Calculated properties

At the r2SCAN ΔSCF level, Ge on Y's site next to interstitial O in cubic Y2O3 [Ia-3] (charge +1, on the Y site with 6 O at 2.25 to 2.33 Å, atom: Ge with 5 O at 1.82 to 1.99 Å, part of the defect) (remark: such values missed their lab check) shows a Ge 2p core-level shift with respect to Ge_Y in the +1 charge state of 0.05 eV, a Ge 2p BE shift due to initial-state effects, relative to the Ge-on-Y defect at q = +1 of 0.14 eV and a core-hole screening contribution to the Ge 2p binding-energy shift with respect to substitutional Ge_Y with charge +1 of -0.09 eV.
At the r2SCAN ΔSCF level, the (C_{Si} + Ge_{Si}) complex in 4H-SiC (4H polytype, charge 0, on the Si site with 4 C at 1.89 to 1.90 Å and the Si site with 4 C at 1.88 to 1.89 Å, atom: Ge with 4 C at 1.94 to 2.00 Å, part of the defect) (remark: such values missed their lab check) shows a Ge 2p core-level shift with respect to Ge_Si in the 0 charge state of -0.04 eV, a Ge 2p BE shift due to initial-state effects, relative to the Ge-on-Si defect at q = 0 of -0.02 eV and a core-hole screening contribution to the Ge 2p binding-energy shift with respect to substitutional Ge_Si with charge 0 of -0.02 eV.
According to HSE06 ΔSCF on r2SCAN geometries, the (C_{N} + Ge_{Al}) complex in wurtzite AlN [P6₃mc] (charge -2, atom: Ge with 1 C at 1.96 Å and 2 N at 2.06 Å, part of the defect) (remark: such values missed their lab check) has a Ge 2p core-level shift with respect to Ge_Al in the +1 charge state of -3.76 eV.
At the HSE06 ΔSCF on r2SCAN geometries level, Ir on Ge's site in diamond-cubic Ge [Fd-3m] (at the measured lattice, charge -1, atom: Ge with 1 Ir at 2.37 Å and 3 Ge at 2.43 Å, 2.4 Å from the defect) (remark: such values missed their lab check; the ground state's spin is unsure; one k-point can split like atoms by about 0.3 eV) shows a Ge 2p core-electron binding energy shift (ΔCEBE) relative to the pristine lattice of -0.85 eV.
At the HSE06 ΔSCF on r2SCAN geometries level, Ag on Ge's site in rutile GeO2 [P42/mnm] (charge +1, atom: Ge with 6 O at 1.86 to 1.90 Å, 3.5 Å from the defect) (remark: such values missed their lab check) shows a Ge 2p core-electron binding energy shift (ΔCEBE) relative to the pristine lattice of 0.25 eV.
At the PBEsol ΔSCF on HSE06 geometries level, a Ge atom (bonded to 1 Cl at 2.22 Å and 3 Ge at 2.43 to 2.55 Å; bonded to the added Cl; 0.8 Å into the Ge from the interface) at a Ge dangling bond (backed by three Ge) with added Cl (charge 0; 0.2 Å into the amorphous HfO2 from the interface) in a stack of HfO₂/Ge(001) (remark: atoms' shifts narrowly missed their lab check; one small model of the interface; includes a wider rearrangement of the stack) shows a ΔE_B(Ge 2p) relative to the same atom in the defect-free system of 0.51 eV, a Ge 2p binding-energy shift excluding final-state screening, vs. the same atom with no defect of 0.46 eV and a final-state component of the Ge 2p CLS vs. the same atom in the defect-free cell of 0.05 eV.
At the PBEsol ΔSCF on r2SCAN geometries level, the (Be_{Ga} + Ge_{Ga}) complex in monoclinic Ga₂O₃ (charge 0, on the Ga site with 4 O at 1.84 to 1.87 Å, atom: Ge with 4 O at 1.76 to 1.79 Å, part of the defect) (remark: such values missed their lab check) shows a Ge 2p core-level shift with respect to Ge_Ga in the +1 charge state of -0.41 eV.
According to HSE06 ΔSCF, a Ge atom (bonded to 1 O at 1.79 Å and 3 Ge at 2.47 to 2.51 Å; 1.5 Å from the defect's centre; 0.9 Å into the amorphous GeO2 from the interface) at an O vacancy (charge 0; 1.5 Å into the amorphous GeO2 from the interface) in a stack of GeO₂/Ge(001) (remark: atoms' shifts narrowly missed their lab check; one small model of the interface) has a ΔE_B(Ge 2p) relative to the same atom in the defect-free system of -0.15 eV.
According to PBEsol ΔSCF on HSE06 geometries, a Ge atom (bonded to 2 Si at 2.36 to 2.38 Å and 2 Ge at 2.42 to 2.43 Å; 3.3 Å from the defect's centre; 7.6 Å into the Si0.5Ge0.5 from the other interface) at interstitial H (charge +1; 8.3 Å into the Si0.5Ge0.5 from the interface) in a stack of SiO2 on Si0.5Ge0.5(001) strained to Si (remark: atoms' shifts narrowly missed their lab check; one small model of the interface; the alloy is an ordered stand-in) has a ΔE_B(Ge 2p) relative to the same atom in the defect-free system of 0.33 eV, a Ge 2p binding-energy shift excluding final-state screening, vs. the same atom with no defect of 0.33 eV and a final-state component of the Ge 2p CLS vs. the same atom in the defect-free cell of 0.00 eV.
According to PBEsol ΔSCF on r2SCAN geometries, the (Ca_{Al} + Ge_{Al}) complex in corundum (Al₂O₃) (charge 0, atom: Ge with 6 O at 1.89 to 1.92 Å, part of the defect) (remark: such values missed their lab check) has a Ge 2p core-level shift with respect to Ge_Al in the +1 charge state of -0.62 eV.